Relaxed structures from a DFT study of Au at the coincidence interface of Mo(110) with N-terminated TiN(111)

They can include metastable forms and reference structures, such as a clean host or a free molecule. Learned potentials proposed many of the starting structures, and made any amorphous part.

A slab (AuMo82N52Ti39), relaxed in r2SCAN with the first 40 atoms held:
174
Lattice="7.2762 2.5725 0 -1.819 12.8626 0 0 0 32.88" pbc="T T F"
Ti 1.447 0.794 12.41
Ti 2.827 3.326 12.444
Ti 5.783 3.336 12.438
Ti 1.125 11.125 12.406
Ti 4.052 11.103 12.439
Ti 2.544 13.684 12.387
Ti 5.472 13.695 12.376
Ti -0.108 3.313 12.483
Ti 4.223 5.902 12.506
Ti -0.28 8.522 12.495
Ti 5.615 8.504 12.55
Ti 1.272 5.947 12.568
Ti 2.655 8.497 12.605
N 1.364 2.379 13.618
N 4.292 2.438 13.577
N 1.12 12.862 13.637
N 5.439 15.36 13.578
N 2.763 4.922 13.72
N 5.657 4.893 13.733
N -0.326 10.363 13.742
N 4.077 12.933 13.737
N -0.099 4.889 13.768
N 4.308 7.502 13.803
N 2.532 10.395 13.789
N 5.403 10.395 13.829
N 1.118 7.726 13.937
Mo 1.327 3.854 15.044
Mo 4.039 3.883 15.068
Mo 5.771 6.43 15.09
Mo 2.882 6.502 15.072
Mo 1.113 11.383 15.127
Mo 5.624 13.909 15.115
Mo 2.06 1.147 15.241
Mo 6.667 3.719 15.226
Mo -0.511 8.806 15.199
Mo 3.935 11.397 15.161
Mo 2.918 13.994 15.183
Mo 0.17 6.25 15.302
Mo 4.79 8.903 15.285
Mo 2.164 9.014 15.379
N 1.363 2.516 6.517
N 4.303 2.508 6.505
N 5.699 5.094 6.537
N -0.302 10.194 6.531
N 1.09 12.778 6.501
N 4.033 12.771 6.513
N 5.425 15.36 6.499
N -0.176 5.085 6.576
N 2.761 5.092 6.556
N 1.231 7.635 6.586
N 4.165 7.645 6.585
N 2.636 10.193 6.554
N 5.572 10.198 6.573
Ti -0.104 1.63 7.282
Ti 2.834 1.625 7.272
Ti 1.299 4.21 7.329
Ti 4.235 4.208 7.303
Ti 1.163 9.346 7.349
Ti -0.384 11.911 7.279
Ti 2.557 11.912 7.296
Ti 5.499 11.915 7.32
Ti 3.953 14.485 7.272
Ti -0.234 6.782 7.383
Ti 2.703 6.784 7.377
Ti 5.639 6.787 7.359
Ti 4.104 9.35 7.371
N 1.432 0.797 8.807
N 2.82 3.378 8.848
N 5.766 3.375 8.822
N 1.159 11.055 8.844
N 2.554 13.647 8.805
N 5.497 13.635 8.819
N -0.118 3.372 8.876
N 1.287 5.933 8.916
N 4.218 5.938 8.901
N -0.246 8.485 8.898
N 2.691 8.492 8.919
N 5.625 8.498 8.92
N 4.093 11.053 8.873
Ti 1.372 2.464 9.945
Ti 5.439 15.339 9.949
Ti 4.321 2.475 9.951
Ti 5.705 5.049 9.968
Ti 2.76 5.056 10.001
Ti -0.304 10.202 9.984
Ti 2.642 10.196 10.017
Ti 5.59 10.205 10.049
Ti 1.105 12.769 9.953
Ti 4.034 12.773 9.964
Ti -0.167 5.067 10.059
Ti 1.248 7.635 10.094
Ti 4.176 7.643 10.088
N -0.066 1.634 11.196
N 2.874 1.64 11.173
N 4.273 4.204 11.226
N -0.345 11.935 11.176
N 2.589 11.936 11.207
N 5.526 11.935 11.243
N 3.993 14.505 11.169
N 1.329 4.203 11.272
N -0.212 6.778 11.332
N 2.728 6.773 11.337
N 5.67 6.769 11.3
N 1.194 9.359 11.294
N 4.12 9.353 11.329
Mo 2.982 2.507 17.339
Mo 5.728 2.489 17.338
Mo 0.26 2.512 17.377
Mo 2.101 5.072 17.387
Mo 4.807 5.093 17.383
Mo -0.624 12.756 17.376
Mo 2.094 12.763 17.407
Mo 4.815 12.763 17.418
Mo -0.647 5.05 17.47
Mo 1.174 7.624 17.492
Mo 3.907 7.619 17.485
Mo 0.254 10.207 17.454
Mo 2.997 10.229 17.518
Mo 5.717 10.218 17.492
Mo 2.085 1.205 19.626
Mo 1.2 3.77 19.636
Mo 3.923 3.773 19.625
Mo 6.643 3.777 19.621
Mo 2.978 14.068 19.646
Mo 0.273 6.335 19.676
Mo 3.001 6.344 19.665
Mo 5.738 6.336 19.654
Mo -0.659 8.918 19.679
Mo 2.076 8.925 19.702
Mo 4.815 8.913 19.692
Mo -1.579 11.506 19.65
Mo 1.145 11.5 19.665
Mo 3.879 11.502 19.685
Mo 0.263 2.482 21.853
Mo 2.984 2.488 21.872
Mo 5.706 2.478 21.886
Mo 2.091 5.048 21.885
Mo -0.64 5.061 21.886
Mo 4.812 5.053 21.86
Mo 1.174 7.631 21.9
Mo 3.909 7.626 21.89
Mo 0.262 10.224 21.899
Mo 2.991 10.207 21.882
Mo 5.725 10.213 21.894
Mo -0.644 12.784 21.876
Mo 2.077 12.801 21.891
Mo 4.811 12.794 21.877
Mo 2.102 1.201 24.099
Mo 1.185 3.781 24.095
Mo 3.927 3.761 24.133
Mo 6.631 3.801 24.052
Mo 2.998 6.347 24.134
Mo 5.746 6.341 24.128
Mo 0.271 6.354 24.142
Mo -0.682 8.924 24.13
Mo 2.056 8.893 24.123
Mo 4.792 8.909 24.136
Mo -1.58 11.537 24.134
Mo 1.176 11.459 24.114
Mo 3.887 11.506 24.078
Mo 2.99 14.077 24.138
Mo 0.303 2.433 26.216
Mo 3.005 2.562 26.182
Mo -0.628 5.051 26.25
Mo 2.106 5.059 26.229
Mo 4.83 5.062 26.223
Mo 3.975 7.589 26.249
Mo 1.175 7.668 26.245
Mo 5.703 10.174 26.218
Mo 4.645 12.596 26.214
Mo -0.059 10.239 26.265
Au 2.763 10.358 26.441
Mo 0.464 12.725 26.386
Mo 5.236 15.324 26.389

A slab (AuMo82N52Ti39), relaxed in r2SCAN with the first 40 atoms held:
174
Lattice="7.2762 2.5725 0 -1.819 12.8626 0 0 0 32.88" pbc="T T F"
Ti 1.447 0.794 12.41
Ti 2.827 3.326 12.444
Ti 5.783 3.336 12.438
Ti 1.125 11.125 12.406
Ti 4.052 11.103 12.439
Ti 2.544 13.684 12.387
Ti 5.472 13.695 12.376
Ti -0.108 3.313 12.483
Ti 4.223 5.902 12.506
Ti -0.28 8.522 12.495
Ti 5.615 8.504 12.55
Ti 1.272 5.947 12.568
Ti 2.655 8.497 12.605
N 1.364 2.379 13.618
N 4.292 2.438 13.577
N 1.12 12.862 13.637
N 5.439 15.36 13.578
N 2.763 4.922 13.72
N 5.657 4.893 13.733
N -0.326 10.363 13.742
N 4.077 12.933 13.737
N -0.099 4.889 13.768
N 4.308 7.502 13.803
N 2.532 10.395 13.789
N 5.403 10.395 13.829
N 1.118 7.726 13.937
Mo 1.327 3.854 15.044
Mo 4.039 3.883 15.068
Mo 5.771 6.43 15.09
Mo 2.882 6.502 15.072
Mo 1.113 11.383 15.127
Mo 5.624 13.909 15.115
Mo 2.06 1.147 15.241
Mo 6.667 3.719 15.226
Mo -0.511 8.806 15.199
Mo 3.935 11.397 15.161
Mo 2.918 13.994 15.183
Mo 0.17 6.25 15.302
Mo 4.79 8.903 15.285
Mo 2.164 9.014 15.379
N 1.363 2.516 6.519
N 4.303 2.508 6.507
N 5.698 5.094 6.539
N -0.303 10.194 6.533
N 1.09 12.778 6.503
N 4.032 12.771 6.515
N 5.425 15.36 6.501
N -0.176 5.085 6.577
N 2.76 5.092 6.558
N 1.23 7.635 6.588
N 4.165 7.645 6.587
N 2.635 10.193 6.556
N 5.572 10.198 6.575
Ti -0.105 1.63 7.283
Ti 2.834 1.625 7.274
Ti 1.299 4.21 7.331
Ti 4.235 4.208 7.304
Ti -0.384 11.911 7.28
Ti 2.557 11.912 7.298
Ti 5.498 11.915 7.322
Ti 3.952 14.485 7.274
Ti -0.235 6.782 7.385
Ti 2.702 6.784 7.379
Ti 5.639 6.787 7.36
Ti 1.163 9.346 7.351
Ti 4.104 9.349 7.372
N 1.432 0.797 8.808
N 2.819 3.379 8.85
N 5.766 3.375 8.823
N 1.159 11.055 8.846
N 2.554 13.647 8.806
N 5.497 13.635 8.821
N -0.118 3.372 8.877
N 1.287 5.933 8.917
N 4.218 5.938 8.902
N -0.246 8.485 8.899
N 2.691 8.491 8.92
N 5.625 8.498 8.922
N 4.093 11.053 8.874
Ti 1.373 2.464 9.946
Ti 5.44 15.339 9.95
Ti 4.322 2.474 9.951
Ti 5.705 5.049 9.969
Ti 2.76 5.056 10.002
Ti -0.303 10.201 9.985
Ti 2.642 10.196 10.018
Ti 1.105 12.768 9.955
Ti 4.034 12.773 9.965
Ti -0.167 5.066 10.06
Ti 1.249 7.634 10.095
Ti 4.176 7.643 10.089
Ti 5.59 10.205 10.05
N -0.066 1.634 11.197
N 2.874 1.641 11.174
N 4.272 4.204 11.227
N -0.345 11.934 11.176
N 2.589 11.936 11.208
N 5.526 11.935 11.243
N 3.994 14.505 11.169
N 1.328 4.204 11.273
N -0.211 6.778 11.333
N 2.728 6.773 11.338
N 5.67 6.769 11.3
N 1.194 9.359 11.295
N 4.12 9.353 11.33
Mo 2.985 2.507 17.341
Mo 5.733 2.486 17.342
Mo 0.261 2.508 17.378
Mo 2.102 5.073 17.385
Mo 4.809 5.09 17.383
Mo -0.619 12.753 17.379
Mo 2.094 12.762 17.408
Mo 4.816 12.761 17.419
Mo -0.644 5.046 17.471
Mo 1.181 7.625 17.497
Mo 3.912 7.618 17.48
Mo 0.253 10.208 17.454
Mo 3.001 10.23 17.521
Mo 5.724 10.214 17.49
Mo 2.088 1.201 19.627
Mo 1.205 3.763 19.639
Mo 3.93 3.768 19.621
Mo 6.648 3.773 19.613
Mo 2.985 14.063 19.646
Mo 0.28 6.334 19.676
Mo 3.011 6.336 19.663
Mo 5.742 6.333 19.651
Mo -0.658 8.921 19.678
Mo 2.078 8.923 19.695
Mo 4.817 8.916 19.701
Mo -1.573 11.5 19.662
Mo 1.152 11.499 19.672
Mo 3.886 11.499 19.667
Mo 0.273 2.476 21.865
Mo 3 2.486 21.872
Mo 5.721 2.481 21.892
Mo -0.628 5.05 21.874
Mo 2.1 5.047 21.869
Mo 4.831 5.044 21.872
Mo 1.186 7.631 21.887
Mo 3.913 7.623 21.876
Mo 0.277 10.225 21.907
Mo 2.996 10.221 21.907
Mo 5.728 10.211 21.891
Mo -0.646 12.789 21.884
Mo 2.086 12.785 21.891
Mo 4.816 12.784 21.895
Mo 2.128 1.212 24.089
Mo 1.166 3.759 24.119
Mo 3.89 3.765 24.112
Mo 6.632 3.754 24.129
Mo 0.28 6.331 24.123
Mo 3 6.332 24.116
Mo 5.714 6.345 24.108
Mo -0.61 8.908 24.127
Mo 2.111 8.916 24.128
Mo 4.836 8.914 24.113
Mo -1.547 11.476 24.109
Mo 2.996 14.06 24.135
Mo 1.164 11.509 24.167
Mo 3.894 11.521 24.156
Mo 2.99 2.491 26.199
Mo 5.683 2.547 26.173
Mo 0.218 2.57 26.227
Mo 2.125 5.014 26.241
Mo 4.835 5.081 26.246
Mo 0.292 10.079 26.208
Mo 3.045 10.127 26.222
Mo 5.709 10.174 26.234
Mo 4.919 12.8 26.183
Mo -0.637 5.062 26.265
Mo 1.158 7.588 26.256
Mo 3.893 7.63 26.253
Au -0.522 12.783 26.419

A slab (AuMo83N52Ti39), relaxed in r2SCAN with the first 40 atoms held:
175
Lattice="7.2762 2.5725 0 -1.819 12.8626 0 0 0 32.88" pbc="T T F"
Ti 1.447 0.794 12.41
Ti 2.827 3.326 12.444
Ti 5.783 3.336 12.438
Ti 1.125 11.125 12.406
Ti 4.052 11.103 12.439
Ti 2.544 13.684 12.387
Ti 5.472 13.695 12.376
Ti -0.108 3.313 12.483
Ti 4.223 5.902 12.506
Ti -0.28 8.522 12.495
Ti 5.615 8.504 12.55
Ti 1.272 5.947 12.568
Ti 2.655 8.497 12.605
N 1.364 2.379 13.618
N 4.292 2.438 13.577
N 1.12 12.862 13.637
N 5.439 15.36 13.578
N 2.763 4.922 13.72
N 5.657 4.893 13.733
N -0.326 10.363 13.742
N 4.077 12.933 13.737
N -0.099 4.889 13.768
N 4.308 7.502 13.803
N 2.532 10.395 13.789
N 5.403 10.395 13.829
N 1.118 7.726 13.937
Mo 1.327 3.854 15.044
Mo 4.039 3.883 15.068
Mo 5.771 6.43 15.09
Mo 2.882 6.502 15.072
Mo 1.113 11.383 15.127
Mo 5.624 13.909 15.115
Mo 2.06 1.147 15.241
Mo 6.667 3.719 15.226
Mo -0.511 8.806 15.199
Mo 3.935 11.397 15.161
Mo 2.918 13.994 15.183
Mo 0.17 6.25 15.302
Mo 4.79 8.903 15.285
Mo 2.164 9.014 15.379
Au 4.139 7.654 4.612
N 1.366 2.516 6.517
N 4.306 2.516 6.509
N 5.705 5.099 6.543
N -0.295 10.191 6.533
N 1.094 12.781 6.501
N 4.034 12.773 6.515
N 5.43 15.359 6.499
N -0.179 5.078 6.583
N 2.761 5.101 6.563
N 1.23 7.626 6.594
N 4.168 7.646 6.569
N 2.641 10.193 6.56
N 5.564 10.197 6.578
Ti -0.093 1.618 7.299
Ti 2.839 1.625 7.286
Ti 1.306 4.196 7.349
Ti 4.239 4.204 7.327
Ti -0.38 11.913 7.291
Ti 2.555 11.926 7.312
Ti 5.501 11.929 7.335
Ti 3.955 14.488 7.286
Ti -0.247 6.779 7.409
Ti 2.657 6.759 7.425
Ti 5.686 6.754 7.405
Ti 1.159 9.348 7.372
Ti 4.096 9.404 7.418
N 1.429 0.798 8.798
N 2.819 3.38 8.84
N 5.765 3.375 8.815
N 1.158 11.054 8.839
N 2.553 13.645 8.796
N 5.497 13.633 8.812
N -0.119 3.375 8.862
N 1.29 5.937 8.904
N 4.219 5.945 8.894
N -0.244 8.486 8.892
N 2.698 8.49 8.91
N 5.624 8.498 8.912
N 4.093 11.051 8.862
Ti 1.37 2.469 9.957
Ti 4.32 2.478 9.957
Ti 5.704 5.05 9.989
Ti 2.766 5.056 10.024
Ti -0.305 10.203 9.991
Ti 2.638 10.197 10.035
Ti 1.103 12.772 9.96
Ti 4.032 12.772 9.972
Ti 5.438 15.342 9.956
Ti -0.16 5.076 10.079
Ti 1.248 7.639 10.109
Ti 4.179 7.645 10.09
Ti 5.595 10.205 10.069
N -0.065 1.633 11.197
N 2.874 1.64 11.173
N 4.273 4.202 11.228
N -0.346 11.935 11.177
N 2.588 11.937 11.208
N 5.526 11.937 11.244
N 3.992 14.504 11.169
N 1.328 4.203 11.274
N -0.211 6.78 11.337
N 2.731 6.774 11.339
N 5.67 6.771 11.303
N 1.193 9.361 11.298
N 4.119 9.354 11.332
Mo 2.981 2.506 17.338
Mo 5.728 2.489 17.34
Mo 0.259 2.511 17.375
Mo 2.099 5.074 17.388
Mo 4.807 5.091 17.383
Mo -0.624 12.755 17.373
Mo 2.094 12.763 17.406
Mo 4.815 12.762 17.417
Mo -0.645 5.048 17.468
Mo 1.176 7.623 17.494
Mo 3.909 7.618 17.484
Mo 0.254 10.207 17.453
Mo 3 10.229 17.519
Mo 5.719 10.215 17.492
Mo 2.083 1.206 19.626
Mo 1.2 3.771 19.638
Mo 3.922 3.774 19.625
Mo 6.642 3.776 19.618
Mo 2.977 14.069 19.646
Mo 0.274 6.337 19.682
Mo 3.008 6.34 19.664
Mo 5.74 6.336 19.655
Mo -0.659 8.916 19.677
Mo 2.078 8.92 19.694
Mo 4.817 8.911 19.697
Mo -1.58 11.501 19.652
Mo 1.145 11.498 19.662
Mo 3.882 11.502 19.678
Mo 0.26 2.484 21.862
Mo 2.982 2.488 21.877
Mo 5.709 2.482 21.882
Mo 2.092 5.046 21.887
Mo -0.637 5.055 21.89
Mo 4.813 5.055 21.865
Mo 1.181 7.628 21.895
Mo 3.909 7.628 21.897
Mo 0.267 10.218 21.882
Mo 2.995 10.208 21.888
Mo 5.723 10.216 21.902
Mo -0.653 12.787 21.865
Mo 2.085 12.804 21.882
Mo 4.815 12.791 21.886
Mo 2.104 1.185 24.104
Mo 1.192 3.777 24.11
Mo 3.938 3.762 24.126
Mo 6.64 3.79 24.05
Mo 0.269 6.345 24.139
Mo 3.004 6.346 24.139
Mo 5.745 6.345 24.149
Mo -0.661 8.916 24.116
Mo 4.809 8.915 24.144
Mo -1.578 11.523 24.119
Mo 1.159 11.485 24.061
Mo 3.865 11.51 24.133
Mo 2.992 14.068 24.146
Mo 2.066 8.92 24.155
Mo 0.357 2.435 26.23
Mo 3.066 2.573 26.188
Mo 2.113 5.064 26.235
Mo 4.877 5.051 26.211
Mo 2.93 10.215 26.214
Mo 5.695 10.2 26.235
Mo 0.169 10.255 26.235
Mo 4.742 12.685 26.199
Mo -0.633 5.049 26.26
Mo 1.17 7.641 26.258
Mo 3.908 7.63 26.258
Mo 0.599 12.755 26.402
Mo 5.363 15.378 26.404

A slab (AuMo82N52Ti39), relaxed in r2SCAN with the first 40 atoms held:
174
Lattice="7.2762 2.5725 0 -1.819 12.8626 0 0 0 32.88" pbc="T T F"
Ti 1.447 0.794 12.41
Ti 2.827 3.326 12.444
Ti 5.783 3.336 12.438
Ti 1.125 11.125 12.406
Ti 4.052 11.103 12.439
Ti 2.544 13.684 12.387
Ti 5.472 13.695 12.376
Ti -0.108 3.313 12.483
Ti 4.223 5.902 12.506
Ti -0.28 8.522 12.495
Ti 5.615 8.504 12.55
Ti 1.272 5.947 12.568
Ti 2.655 8.497 12.605
N 1.364 2.379 13.618
N 4.292 2.438 13.577
N 1.12 12.862 13.637
N 5.439 15.36 13.578
N 2.763 4.922 13.72
N 5.657 4.893 13.733
N -0.326 10.363 13.742
N 4.077 12.933 13.737
N -0.099 4.889 13.768
N 4.308 7.502 13.803
N 2.532 10.395 13.789
N 5.403 10.395 13.829
N 1.118 7.726 13.937
Mo 1.327 3.854 15.044
Mo 4.039 3.883 15.068
Mo 5.771 6.43 15.09
Mo 2.882 6.502 15.072
Mo 1.113 11.383 15.127
Mo 5.624 13.909 15.115
Mo 2.06 1.147 15.241
Mo 6.667 3.719 15.226
Mo -0.511 8.806 15.199
Mo 3.935 11.397 15.161
Mo 2.918 13.994 15.183
Mo 0.17 6.25 15.302
Mo 4.79 8.903 15.285
Mo 2.164 9.014 15.379
N 1.363 2.517 6.519
N 4.303 2.508 6.507
N 5.698 5.094 6.538
N -0.303 10.194 6.533
N 1.09 12.778 6.503
N 4.032 12.771 6.515
N 5.425 15.36 6.5
N -0.176 5.085 6.577
N 2.76 5.092 6.558
N 1.231 7.635 6.587
N 4.165 7.645 6.587
N 2.636 10.193 6.555
N 5.572 10.198 6.574
Ti -0.105 1.63 7.282
Ti 2.834 1.625 7.273
Ti 1.299 4.21 7.331
Ti 4.235 4.208 7.304
Ti -0.384 11.911 7.28
Ti 2.557 11.912 7.297
Ti 5.499 11.915 7.321
Ti 3.953 14.485 7.273
Ti -0.235 6.782 7.384
Ti 2.702 6.784 7.379
Ti 5.639 6.787 7.36
Ti 1.163 9.346 7.35
Ti 4.104 9.349 7.372
N 1.431 0.797 8.807
N 2.82 3.378 8.849
N 5.766 3.375 8.822
N 1.159 11.055 8.845
N 2.554 13.647 8.806
N 5.497 13.635 8.82
N -0.118 3.372 8.877
N 1.287 5.933 8.917
N 4.218 5.938 8.901
N -0.246 8.485 8.899
N 2.691 8.492 8.92
N 5.625 8.498 8.921
N 4.093 11.053 8.874
Ti 1.372 2.464 9.946
Ti 5.439 15.339 9.949
Ti 4.321 2.475 9.951
Ti 5.705 5.049 9.968
Ti 2.761 5.056 10.002
Ti -0.303 10.201 9.984
Ti 2.642 10.196 10.018
Ti 5.59 10.205 10.05
Ti 1.106 12.768 9.954
Ti 4.034 12.773 9.964
Ti -0.167 5.067 10.06
Ti 1.248 7.635 10.095
Ti 4.176 7.643 10.088
N -0.066 1.634 11.196
N 2.874 1.64 11.173
N 4.273 4.204 11.227
N -0.345 11.934 11.176
N 2.589 11.936 11.207
N 5.526 11.936 11.243
N 3.993 14.505 11.169
N 1.328 4.203 11.272
N -0.211 6.778 11.333
N 2.729 6.773 11.337
N 5.67 6.769 11.3
N 1.194 9.359 11.295
N 4.12 9.353 11.33
Mo 2.982 2.512 17.343
Mo 5.731 2.489 17.341
Mo 0.259 2.515 17.375
Mo 2.1 5.079 17.384
Mo 4.808 5.093 17.382
Mo -0.625 12.754 17.375
Mo 2.092 12.763 17.408
Mo 4.812 12.763 17.42
Mo -0.644 5.053 17.471
Mo 1.178 7.628 17.495
Mo 3.91 7.621 17.48
Mo 0.248 10.21 17.454
Mo 2.996 10.232 17.519
Mo 5.721 10.216 17.494
Mo 2.079 1.202 19.606
Mo 1.192 3.768 19.638
Mo 3.925 3.774 19.62
Mo 6.643 3.782 19.614
Mo 5.742 6.348 19.641
Mo 2.978 14.072 19.64
Mo 0.285 6.335 19.691
Mo 3.004 6.342 19.664
Mo -0.66 8.924 19.676
Mo 2.073 8.929 19.695
Mo 4.812 8.919 19.701
Mo -1.585 11.509 19.667
Mo 1.149 11.507 19.671
Mo 3.883 11.508 19.672
Mo 2.966 2.473 21.824
Mo 4.843 5.076 21.829
Mo 0.274 2.485 21.858
Mo 5.69 2.5 21.912
Mo 2.117 5.045 21.896
Mo -0.63 5.065 21.878
Mo 1.175 7.642 21.897
Mo 3.914 7.636 21.883
Mo 0.265 10.23 21.902
Mo 2.991 10.217 21.905
Mo 5.723 10.22 21.891
Mo -0.662 12.791 21.872
Mo 2.071 12.797 21.886
Mo 4.805 12.793 21.887
Mo 2.14 1.24 24.139
Mo 1.125 3.788 24.114
Au 3.912 3.75 24.13
Mo 6.675 3.767 24.131
Mo 0.271 6.348 24.125
Mo 5.689 6.324 24.133
Mo 2.977 6.392 24.129
Mo -0.646 8.933 24.132
Mo 2.084 8.937 24.14
Mo 4.825 8.924 24.129
Mo -1.544 11.509 24.112
Mo 1.158 11.51 24.145
Mo 3.878 11.5 24.14
Mo 3.012 14.004 24.127
Mo 5.764 2.545 26.153
Mo 2.165 4.985 26.18
Mo 0.212 10.184 26.216
Mo 3.018 10.153 26.235
Mo 5.692 10.213 26.249
Mo -0.689 12.804 26.238
Mo 4.852 12.817 26.211
Mo 0.311 2.498 26.287
Mo -0.629 5.085 26.256
Mo 4.895 5.197 26.334
Mo 1.145 7.622 26.255
Mo 3.901 7.67 26.267
Mo 2.784 2.429 26.361

A slab (AuMo83N52Ti39), relaxed in r2SCAN with the first 40 atoms held:
175
Lattice="7.2762 2.5725 0 -1.819 12.8626 0 0 0 32.88" pbc="T T F"
Ti 1.447 0.794 12.41
Ti 2.827 3.326 12.444
Ti 5.783 3.336 12.438
Ti 1.125 11.125 12.406
Ti 4.052 11.103 12.439
Ti 2.544 13.684 12.387
Ti 5.472 13.695 12.376
Ti -0.108 3.313 12.483
Ti 4.223 5.902 12.506
Ti -0.28 8.522 12.495
Ti 5.615 8.504 12.55
Ti 1.272 5.947 12.568
Ti 2.655 8.497 12.605
N 1.364 2.379 13.618
N 4.292 2.438 13.577
N 1.12 12.862 13.637
N 5.439 15.36 13.578
N 2.763 4.922 13.72
N 5.657 4.893 13.733
N -0.326 10.363 13.742
N 4.077 12.933 13.737
N -0.099 4.889 13.768
N 4.308 7.502 13.803
N 2.532 10.395 13.789
N 5.403 10.395 13.829
N 1.118 7.726 13.937
Mo 1.327 3.854 15.044
Mo 4.039 3.883 15.068
Mo 5.771 6.43 15.09
Mo 2.882 6.502 15.072
Mo 1.113 11.383 15.127
Mo 5.624 13.909 15.115
Mo 2.06 1.147 15.241
Mo 6.667 3.719 15.226
Mo -0.511 8.806 15.199
Mo 3.935 11.397 15.161
Mo 2.918 13.994 15.183
Mo 0.17 6.25 15.302
Mo 4.79 8.903 15.285
Mo 2.164 9.014 15.379
Au 5.606 5.138 4.574
N 1.36 2.51 6.525
N 4.303 2.516 6.511
N 5.706 5.097 6.527
N -0.298 10.192 6.531
N 1.094 12.777 6.502
N 4.036 12.778 6.516
N 5.433 15.364 6.504
N -0.184 5.083 6.582
N 2.761 5.081 6.564
N 1.238 7.631 6.586
N 4.17 7.643 6.59
N 2.639 10.195 6.552
N 5.574 10.2 6.574
Ti -0.057 1.593 7.332
Ti 2.841 1.61 7.294
Ti -0.371 11.898 7.296
Ti 2.562 11.912 7.308
Ti 5.502 11.916 7.332
Ti 3.957 14.479 7.295
Ti 1.288 4.206 7.356
Ti 4.191 4.18 7.352
Ti -0.232 6.795 7.398
Ti 2.699 6.784 7.399
Ti 5.632 6.844 7.414
Ti 1.168 9.346 7.359
Ti 4.102 9.362 7.384
N 1.429 0.801 8.793
N 2.824 3.381 8.838
N 5.767 3.383 8.814
N 1.155 11.057 8.835
N 5.495 13.637 8.813
N 2.553 13.651 8.797
N -0.118 3.372 8.87
N 1.289 5.933 8.909
N 4.223 5.936 8.894
N -0.246 8.484 8.888
N 2.691 8.491 8.912
N 5.625 8.493 8.906
N 4.091 11.053 8.864
Ti 1.379 2.479 9.972
Ti 4.326 2.481 9.968
Ti 2.76 5.067 10.023
Ti 5.708 5.056 9.978
Ti -0.306 10.2 9.99
Ti 2.638 10.197 10.024
Ti 1.103 12.775 9.961
Ti 4.033 12.774 9.969
Ti 5.44 15.345 9.964
Ti -0.163 5.071 10.078
Ti 1.246 7.637 10.1
Ti 4.173 7.644 10.104
Ti 5.588 10.201 10.058
N -0.065 1.634 11.2
N 2.875 1.64 11.176
N 4.274 4.205 11.23
N -0.345 11.934 11.177
N 2.589 11.936 11.206
N 5.525 11.935 11.242
N 3.994 14.504 11.171
N 1.33 4.205 11.276
N -0.213 6.781 11.335
N 2.727 6.776 11.34
N 5.67 6.771 11.303
N 1.192 9.36 11.294
N 4.118 9.355 11.331
Mo 2.981 2.506 17.338
Mo 5.728 2.488 17.34
Mo 0.258 2.511 17.375
Mo 2.099 5.074 17.388
Mo 4.807 5.091 17.383
Mo -0.624 12.755 17.373
Mo 2.094 12.763 17.407
Mo 4.815 12.762 17.417
Mo -0.646 5.048 17.468
Mo 1.176 7.623 17.494
Mo 3.908 7.619 17.484
Mo 0.254 10.207 17.453
Mo 2.999 10.229 17.519
Mo 5.719 10.215 17.492
Mo 2.083 1.206 19.626
Mo 1.2 3.771 19.638
Mo 3.922 3.774 19.625
Mo 6.641 3.776 19.618
Mo 2.977 14.069 19.646
Mo 0.274 6.337 19.682
Mo 3.008 6.34 19.663
Mo 5.739 6.336 19.655
Mo -0.66 8.916 19.677
Mo 2.078 8.92 19.694
Mo 4.816 8.911 19.697
Mo -1.58 11.501 19.652
Mo 1.145 11.499 19.662
Mo 3.882 11.502 19.678
Mo 0.26 2.484 21.861
Mo 2.982 2.488 21.876
Mo 5.708 2.482 21.882
Mo 2.092 5.046 21.887
Mo -0.638 5.055 21.89
Mo 4.813 5.055 21.865
Mo 1.18 7.628 21.895
Mo 3.909 7.628 21.897
Mo 0.266 10.218 21.883
Mo 2.994 10.208 21.888
Mo 5.723 10.216 21.902
Mo -0.653 12.787 21.865
Mo 2.085 12.804 21.882
Mo 4.815 12.791 21.886
Mo 2.104 1.187 24.102
Mo 1.192 3.777 24.11
Mo 3.937 3.762 24.126
Mo 6.64 3.79 24.05
Mo 0.268 6.345 24.138
Mo 3.003 6.345 24.139
Mo 5.744 6.345 24.149
Mo -0.662 8.916 24.116
Mo 4.808 8.915 24.143
Mo -1.578 11.524 24.121
Mo 1.158 11.485 24.061
Mo 3.865 11.51 24.133
Mo 2.992 14.068 24.146
Mo 2.065 8.92 24.155
Mo 0.356 2.433 26.229
Mo 3.065 2.571 26.187
Mo 2.112 5.063 26.234
Mo 4.876 5.051 26.211
Mo 2.928 10.216 26.214
Mo 5.694 10.2 26.235
Mo 0.167 10.253 26.235
Mo 4.741 12.683 26.2
Mo -0.633 5.048 26.259
Mo 1.169 7.641 26.258
Mo 3.907 7.63 26.257
Mo 0.593 12.754 26.401
Mo 5.358 15.376 26.406
